Computed values

An O atom (bonded to H and C; donating an H bond to O) of intact adsorbed acetic acid on HfO2(001) (monoclinic, hydroxylated, bridging OH at 7.6 nm⁻²) (adsorbate coverage of 0.95 per nm²) was studied in PBEsol ΔSCF on r2SCAN+rVV10 geometries (remark: not checked against measurements; at best metastable, as a reacted form is lower), where its O 1s CLS vs. gaseous AcOH (O site bonded to H and C) equals -1.26 eV.